Calculated properties

LDA predicts that Ca/Mo co-substituted Pca2₁ HfO2 (Ca on 6.25% of cation sites, Mo on 6.25% of cation sites) (unstressed, one Hf28Ca2Mo2O64 special quasi-random structure, single-domain, long axis labelled 1, positive 3 along the polarization relative to the fluorite parent phase) (remark: not checked against measurements) has an elastic stiffness constant C44 of 88 GPa, an elastic stiffness constant C55 of 91 GPa and an elastic stiffness constant C66 of 130 GPa.
LDA gives polar orthorhombic (Pca21) ZrO2 with Ti on 3.12% of the cation sites (unstressed, one Zr31TiO64 special quasi-random structure, single-domain, long axis labelled 1, positive 3 along the polarization relative to the fluorite parent phase) (remark: not checked against measurements) an elastic stiffness constant C44 of 86 GPa, an elastic stiffness constant C55 of 91 GPa and an elastic stiffness constant C66 of 130 GPa.
LDA predicts that polar orthorhombic (Pca21) HfO2 with Cd on 3.12% of the cation sites and compensating vacancies on 1.56% of the O sites (stress-free, one quasi-random Hf31CdO63 cell, single domain, axis 1 the long one and 3 along the polarization as counted from fluorite) (remark: not checked against measurements) has an elastic stiffness constant C44 of 89 GPa, an elastic stiffness constant C55 of 93 GPa and an elastic stiffness constant C66 of 131 GPa.
r2SCAN+rVV10 predicts that polar orthorhombic ZrO2 (space group 29) with cation-site La at 6.25% and compensating O vacancies on 1.56% of the O sublattice ((001) thin film under -2% epitaxial strain, equal biaxial, one Zr30La2O63 SQS supercell, single-domain, Cartesian 1 along the longest lattice vector of the polar cell, 3 along +P with fluorite as the zero of polarization) (remark: not checked against measurements) has an elastic stiffness constant C44 of 80 GPa, an elastic stiffness constant C55 of 81 GPa and an elastic stiffness constant C66 of 124 GPa.
LDA predicts that polar orthorhombic ZrO2 (space group 29) with cation-site Sc at 6.25% and compensating O vacancies on 1.56% of the O sublattice ((001) thin film under +1% epitaxial strain, equal biaxial, one Zr30Sc2O63 SQS supercell, single-domain, Cartesian 1 along the longest lattice vector of the polar cell, 3 along +P with fluorite as the zero of polarization) (remark: not checked against measurements) has an elastic stiffness constant C44 of 79 GPa, an elastic stiffness constant C55 of 80 GPa and an elastic stiffness constant C66 of 110 GPa.
PBEsol gives polar orthorhombic (Pca21) HfO2 with Zr on 75% of the cation sites, with the dopants filling adjacent cation planes in turn, normal to the polar phase's a axis (stress-free, Zr24Hf8O64 cell, single domain, axis 1 the long one and 3 along the polarization as counted from fluorite) (remark: not checked against measurements) an elastic stiffness constant C44 of 84 GPa, an elastic stiffness constant C55 of 87 GPa and an elastic stiffness constant C66 of 125 GPa.
PBEsol predicts that polar orthorhombic (Pca21) ZrO2 with Ce on 6.25% of the cation sites ((111) film at +1% biaxial strain, one quasi-random Zr30Ce2O64 cell, single domain, axis 1 the long one and 3 along the polarization as counted from fluorite) (remark: not checked against measurements) has an elastic stiffness constant C44 of 76 GPa, an elastic stiffness constant C55 of 71 GPa and an elastic stiffness constant C66 of 106 GPa.
r2SCAN+rVV10 predicts that polar orthorhombic HfO2 (space group 29) with cation-site Gd at 6.25% and compensating O vacancies on 1.56% of the O sublattice ((111) thin film under -1% epitaxial strain, equal biaxial, one Hf30Gd2O63 SQS supercell, single-domain, Cartesian 1 along the longest lattice vector of the polar cell, 3 along +P with fluorite as the zero of polarization) (remark: not checked against measurements) has an elastic stiffness constant C44 of 93 GPa, an elastic stiffness constant C55 of 90 GPa and an elastic stiffness constant C66 of 129 GPa.
PBEsol predicts that polar orthorhombic Hf0.5Zr0.5O2 (space group 29) with cation-site Sr at 6.25% and compensating O vacancies on 3.12% of the O sublattice ((111) thin film under 0% epitaxial strain, equal biaxial, one Hf15Zr15Sr2O62 SQS supercell, single-domain, Cartesian 1 along the longest lattice vector of the polar cell, 3 along +P with fluorite as the zero of polarization) (remark: not checked against measurements) has an elastic stiffness constant C44 of 80 GPa, an elastic stiffness constant C55 of 72 GPa and an elastic stiffness constant C66 of 99 GPa.
LDA predicts that polar orthorhombic (Pca21) ZrO2 with Si on 6.25% of the cation sites ((111) thin film under +1% epitaxial strain, equal biaxial, one Zr30Si2O64 SQS supercell, single-domain, Cartesian 1 along the longest lattice vector of the polar cell, 3 along +P with fluorite as the zero of polarization) (remark: not checked against measurements) has an elastic stiffness constant C44 of 74 GPa, an elastic stiffness constant C55 of -3 GPa and an elastic stiffness constant C66 of 86 GPa.
LDA predicts that polar orthorhombic ZrO2 (space group 29) with cation-site Er at 6.25% and compensating O vacancies on 1.56% of the O sublattice ((001) thin film under 0% epitaxial strain, equal biaxial, one Zr30Er2O63 SQS supercell, single-domain, Cartesian 1 along the longest lattice vector of the polar cell, 3 along +P with fluorite as the zero of polarization) (remark: not checked against measurements) has an elastic stiffness constant C44 of 80 GPa, an elastic stiffness constant C55 of 81 GPa and an elastic stiffness constant C66 of 115 GPa.
r2SCAN gives polar orthorhombic (Pca21) Hf0.5Zr0.5O2 with Eu on 18.8% of the cation sites and compensating vacancies on 4.69% of the O sites (stress-free, one quasi-random Hf13Zr13Eu6O61 cell, single domain, axis 1 the long one and 3 along the polarization as counted from fluorite) (remark: not checked against measurements; the polar phase is strongly distorted; a more distorted form of the stress-free polar phase is lower) an elastic stiffness constant C44 of 61 GPa, an elastic stiffness constant C55 of 63 GPa and an elastic stiffness constant C66 of 77 GPa.
r2SCAN predicts that polar orthorhombic HfO2 (space group 29) with cation-site Yb at 18.8% and compensating O vacancies on 4.69% of the O sublattice (unstressed, one Hf26Yb6O61 special quasi-random structure, single-domain, long axis labelled 1, positive 3 along the polarization relative to the fluorite parent phase) (remark: not checked against measurements; the polar phase is strongly distorted; a more distorted form of the stress-free polar phase is lower) has an elastic stiffness constant C44 of 65 GPa, an elastic stiffness constant C55 of 57 GPa and an elastic stiffness constant C66 of 86 GPa.
r2SCAN+rVV10 gives polar orthorhombic (Pca21) Hf0.5Zr0.5O2 with Ge on 6.25% of the cation sites ((111) thin film under +2% epitaxial strain, equal biaxial, one Hf15Zr15Ge2O64 SQS supercell, single-domain, Cartesian 1 along the longest lattice vector of the polar cell, 3 along +P with fluorite as the zero of polarization) (remark: not checked against measurements) an elastic stiffness constant C44 of 79 GPa, an elastic stiffness constant C55 of 24 GPa and an elastic stiffness constant C66 of 87 GPa.
r2SCAN+rVV10 predicts that Sc/Nb co-substituted Pca2₁ HfO2 (Sc on 3.12% of cation sites, Nb on 3.12% of cation sites) (unstressed, one Hf30ScNbO64 special quasi-random structure, single-domain, long axis labelled 1, positive 3 along the polarization relative to the fluorite parent phase) (remark: not checked against measurements) has an elastic stiffness constant C44 of 97 GPa, an elastic stiffness constant C55 of 98 GPa and an elastic stiffness constant C66 of 140 GPa.
PBEsol gives polar o-HfO2 with 6.25% of the cations replaced by Al, placed by filling adjacent cation planes normal to its b axis in turn, and 1.56% of the O sites vacant for compensation (stress-free Hf30Al2O63 cell, monodomain, 1 = long axis, 3 = polarization direction with fluorite as the nonpolar reference) (remark: not checked against measurements) an elastic stiffness constant C44 of 80 GPa, an elastic stiffness constant C55 of 69 GPa and an elastic stiffness constant C66 of 110 GPa.